Computed values

r²SCAN gives an O atom (bonded to 2 In and 1 Ga; 3.07 Å from the defect) at interstitial H (charge -1; as a hydroxyl; nearest metals In at 2.5 Å, Zn at 2.5 Å, In at 2.8 Å, Ga at 2.9 Å and In at 3.0 Å) in low-density amorphous InGaZnO4 (4.75 g/cm³) (remark: such values missed their lab check; a learned potential made the glass; metals trap two of the electrons, and in HSE06 such forms are almost never as stable as charge +1) a ¹⁷O quadrupolar coupling constant C_Q of 6.15 MHz and an asymmetry parameter η of the electric field gradient tensor of 0.52.